crystal, symmetry, case, functional, remark, average outward displacement of the defect's nearest neighbors [Å], largest host-atom relaxation distance [Å]
hafnium titanium tin sulfide Hf2TiSnS8, "P3m1, #156", "neutral point defect V_S (site 8 of 8), 36-atom cell", r2SCAN+D3(BJ), -, 0.291, 0.313
CrSnO2, R-3m, "neutral Sn vacancy, 28-atom cell", r²SCAN, -, 0.055, 0.213
Mo2STe3, P-6m2, "neutral Mo-on-Te antisite (site 3 of 3), 36-atom cell", r2SCAN+rVV10, -, -0.169, 0.169
thallium mercury selenide Tl2HgSe2, "P21/c, #14", "neutral point defect V_Se, 30-atom cell", r²SCAN, -, -1.175, 1.257
Y8BTe4S3, "R-3m, #166", "neutral point defect V_Y (3-fold site), 32-atom cell", r²SCAN, -, 0.075, 0.129
intermetallic Sr2Rh4Sn3Bi, "P-4m2, #115", "neutral point defect V_Sr, 30-atom cell", r²SCAN, -, -0.015, 0.096
yttrium copper cobalt germanide Y2CuCo3Ge4, "P-4m2, #115", "neutral point defect V_Co (5-fold site), 30-atom cell", GGA-PBEsol, -, -0.061, 0.090
SnGe6STe6, Cm, "neutral Ge vacancy (site 6 of 6), 42-atom cell", r²SCAN, -, 0.147, 0.451
Y4SiSe3, "I4/mmm, #139", "neutral point defect V_Si, 32-atom cell", r²SCAN, -, 0.102, 0.107
lanthanum manganese fluoride LaMnF5, "C2/c, #15", "neutral point defect V_F (next to 1 La and 1 Mn), 28-atom cell", HSE, not the ground state, -0.092, 0.136
Pd3AgSe6, R3, "neutral Ag-on-Pd antisite (site 1 of 3), 40-atom cell", r²SCAN, -, 0.092, 0.117
CeRu2P2, I4/mmm, "neutral Ru vacancy, 25-atom cell", GGA-PBEsol, -, -0.116, 0.117